DFT results

Crystal  Symmetry  System  Method  Remark  Result
Ga1 In1 O4 Zn1  P2/m, #10  vacancy–H defect pair (Va_{O}–H_{i}), with its cations ordered, on the O site with 1 Ga + 3 In neighbours at a mean 2.15 Å, net spin 0 μB at charge +3 and 1 μB at charge +2, in a metastable form at charge +2  DFT-HSE06  one charge is never the lowest (negative U); the pair isn't bound at some charges; an unsure charge correction  transition level ε(3+/2+) measured from the VBM 2.62 eV; transition level ε(3+/2+) measured down from the CBM 0.40 eV
4H-SiC  P63mc  Cl on C's site next to interstitial O, 4H polytype, charge -1, Cs symmetry, atom: the defect's O, with 3 Si as neighbours  DFT-r2SCAN  further local modes may be missing  on-site force constant along the stiffest axis (all other atoms fixed) 44.6 eV/Å²; on-site force constant along the intermediate principal axis (all other atoms fixed) 17.6 eV/Å²; on-site force constant along the softest direction (all other atoms fixed) 9.03 eV/Å²
zinc-blende AlP  F-43m, #216  substitutional B on the Al site, neutral  PBEsol (partly with r2SCAN force constants) + T-matrix and Boltzmann transport  the same calculation in r2SCAN missed its lab check  κL at 300 K with 1 × 10¹⁷ defects/cm³ 82.6 W m⁻¹ K⁻¹; lattice component of the thermal conductivity at 300 K with 1 × 10¹⁸ defects per cm³ 82.2 W m⁻¹ K⁻¹; phonon contribution to the thermal conductivity at 300 K with 1 × 10¹⁹ defects per cm³ 78.4 W m⁻¹ K⁻¹; κph (T = 300 K, N_def = 1 × 10²⁰ cm⁻³) 58.6 W m⁻¹ K⁻¹; κL at 300 K with 1 × 10²¹ defects/cm³ 28.3 W m⁻¹ K⁻¹
S substituting for Al at the coincidence interface of Al-terminated θ-CuAl2(001) with O-terminated α-quartz SiO2(0001)  -  substituting for Al 0.6 Å from the interface plane, one solute atom per 1.08 nm², matched at 3:5 surface cells, rotated by 15°, SiO2 strained by 3.5% and -0.4%  DFT-r2SCAN  not checked against measurements; an idealized interface, with no sites tried inside the SiO2; the partner has distorted; the solute relaxes over 1 Å off that site  segregation energy E_seg (zero: solute substituting in bulk CuAl2, negative: bound) -1.64 eV
Sc,F-codoped monoclinic Hf0.5Zr0.5O2 (P21/c) with Sc on 6.25% of cation sites and F on 3.12% of anion sites  -  stress-free, one quasi-random Hf15Zr15Sc2O62F2 cell  r2SCAN+rVV10  -  effective number of nearest neighbors of O 3.5; mean bond length at O sites 2.133 Å; effective number of nearest neighbors of F 2.9; mean bond length at F sites 2.185 Å
gas-phase dissociation Mo(allyl)(CO)⁺ → Mo(CO) + allyl⁺  -  -  ωB97M-V//ωB97X-D3(BJ)  not checked against measurements; a ground state's spin is unsure  dissociation energy (T = 0 K) 4.67 eV
interstitial O in a stack of monoclinic HfO2(010) between TiN(001) electrodes with 3.7 more O per nm²  -  1.7 Å from the electrode's outer plane at interface 1, 9.4×10¹³ per cm²  DFT-PBEsol  one site in one model; not checked against measurements  formation energy at the metal gate Fermi level, chemical potential from O2 molecules -2.05 eV
platinum atom replacing molybdenum in a free-standing 2H-MoSe2 monolayer  -  -  dielectric-dependent range-separated hybrid r2SCAN  such values missed their lab check  transition level ε(0/1−) measured from the VBM 1.62 eV; transition level ε(0/1−) measured down from the CBM 0.81 eV; Fermi-level position of the 0/-1 charge-state transition, with the vacuum level as zero -4.36 eV
single gas-phase pair of neutral As and Rb atoms  -  lowest electronic state found, classical scattering by the repulsive part of the potential, Rb striking As at rest, by laboratory energy  scalar-relativistic r2SCAN  not checked against measurements  Sn at 214 eV 481 eV Å²; Sn at 642 eV 868 eV Å²; Sn at 2141 eV 1540 eV Å²; Sn at 6422 eV 2430 eV Å²
cluster of 4 Fe atoms on the clean Ti termination of TiN(111)  -  unreacted with the surface  r2SCAN+rVV10  this method missed its lab check; the slab's magnetism may be an artefact; its magnetic state differs between methods  energy of the heaped or upright form less the flat-lying form 1.28 eV
the gas-phase ion-pair formation e⁻ + Si(iBu)Cl3 → SiCl3⁻ + iBu⁺ (rearranged) + e⁻  -  -  PBE0-D3(BJ)//ωB97X-D3(BJ)  not checked against measurements  minimum energy thermochemically required for the reaction at 0 K 7.37 eV
single gas-phase pair of neutral Cd and La atoms  -  lowest electronic state found, head-on collision, by centre-of-mass energy  scalar-relativistic PBE0  not checked against measurements  closest-approach distance at 1 eV 2.437 Å; closest-approach distance at 3 eV 2.209 Å; closest-approach distance at 10 eV 1.885 Å; closest-approach distance at 30 eV 1.569 Å; closest-approach distance at 100 eV 1.244 Å; closest-approach distance at 300 eV 0.989 Å
Ru(0001) (clean surface)  -  S atom (in OS; bonded to O, and to 2 Ru of the surface) of reacted SOCl2 (split into OS (on Ru) and 2 × Cl (on Ru)), coverage 0.99 per nm²  RPBE ΔSCF on r2SCAN+rVV10 geometries  not checked against measurements; other products may be lower  vacuum-referenced S 2p3/2 BE shift (WF of the adsorbate-free surface added) from S coordinated to O and 2 Cl in SOCl2 vapor -6.38 eV
the Σ9 (111)/(-1-15)[1-10] asymmetric tilt grain boundary in bcc Mo  -  -  RPBE  not checked against measurements  W_sep (work of separation) 3.73 J/m2
α-Al2O3  R-3c  Cl on O's site next to N on O's site, charge 0, C1 symmetry  RPBE at r2SCAN's lattice  -  mean N–Al distance (defect N to 3 Al neighbours) 1.849 Å
F solute at the Σ9 (221)[1-10] STGB in fcc Cu  -  substituting for Cu, 2.61 solute atoms per nm²  r2SCAN + Landauer transport  this method missed its lab check on pure metals' clean boundaries  increase in resistance-area product over the clean boundary 0.264 fΩ m²; ASR (area-specific resistance) 0.513 fΩ m²; electron reflection coefficient R (mean) 36.9 %; area-normalised Landauer conductance, G/A 0.7192 ×10¹⁵ S/m²
one Ir atom on suspended single-layer 1H-TaS2 with two vertically aligned S vacancies, one per face  -  -  r2SCAN+rVV10 on rev-vdW-DF2 geometries  not checked against measurements; leaving the opening costs more; noisy, as this method makes the sheet falsely magnetic  Eb for penetration through the sheet, from the landing site 1.60 eV
an O vacancy near the interface of amorphous Al2O3 on amorphous InGaZnO4  -  0.4 Å into the amorphous Al2O3 from interface 2, total charge 0, reaction: the O vacancy + H2 → 2 H on its cations  HISS  one path at one site in one model; the H2 is bound to the site; the start is hardly a minimum; not checked against measurements  ETS − EIS 0.01 eV; reaction energy, ΔE -1.05 eV
SiCl4 on the bare IrO2(110) surface  -  coverage 0.83 per nm², intact  vdW-DF2  the same calculation in r2SCAN+rVV10 missed its lab check; the thin slab distorts; at best metastable, as a reacted form is lower in r2SCAN+rVV10  Ead (negative values indicate attraction to the surface) -1.11 eV
wurtzite Al0.75Sc0.25N doped with 16.7% Gd on the cation sites  -  stress-free, one quasi-random Al28Sc12Gd8N48 cell  r2SCAN+rVV10  not checked against measurements  lattice parameter a 3.352 Å; lattice constant c 5.103 Å
Hf0.5Zr0.5O2:(Sc,W) in the polar Pca2₁ phase, on 6.25% and 3.12% of cation sites respectively  -  stress-free, one quasi-random Zr15Hf14Sc2WO64 cell  r2SCAN+rVV10  -  average clamped static dielectric constant 23.6; static dielectric constant along the long a axis at fixed strain 20.5; low-frequency dielectric constant along [010], clamped cell 25.5; ε33^S (static, polar axis c) 24.7
the reaction RhCl(PF3)2* + Si* → Rh(PF3)2* + SiCl* on Rh(211)  -  -  harmonic transition-state theory on r2SCAN+rVV10//rev-vdW-DF2  the same calculation in rev-vdW-DF2 missed its lab check on barriers; the barrier may be far too high, as the path may not begin at the reactant's lowest pose; only an estimate, as no saddle converged; the slab's lower magnetic state isn't used; further bonds break past the saddle  300 °C reverse rate constant per site at unit coverages, log10(k/s⁻¹) -0.4
the C11b MoSi2(110) / about 5 Å of melt-quenched TaN / C11b MoSi2(110) junction  -  the lowest in energy of 3 small samples, listed from the bottom up, close-packed rows parallel  DFT-PBEsol  the same calculation in r2SCAN missed its lab check; a learned potential made the glass  rigid work of separation at the weakest rigid cut 3.99 J/m2; relaxed W_sep at the weakest rigid cut 2.61 J/m2; rigid work of separation (between the lower MoSi2 and the TaN) 4.57 J/m²; rigid work of separation (between the TaN and the upper MoSi2) 3.99 J/m²
bare W(110) slab  -  reaction C5H13O2Si* → C3H7* + C2H6O2Si* at a full inhibitor layer of trimethoxy(propyl)silane (bound by Si(nPr)(OMe)3 → SiC5H13O2* + CH2O* + ½ H2; 2.0 per nm²), 1.48 nm² cell  transition-state theory on r2SCAN+rVV10  this method missed its lab check on layers' densities and losses; an unconfirmed saddle; with estimated vibrations  Arrhenius activation energy in the forward direction at 250 °C 1.39 eV; log10(A/s⁻¹) for the forward reaction at 250 °C 13.5; log10(kf/s⁻¹) at 250 °C 0.1; log10(r_fwd / s⁻¹) per site at 250 °C, reverse reaction neglected 0.1